Calculated properties

| compound | space group | method | sizes of spin moments (with spin-orbit coupling, Ni) [μB] |
|---|---|---|---|
| Ni2 O6 Sb1 Y1 | R3 | r²SCAN+U | 1.68 |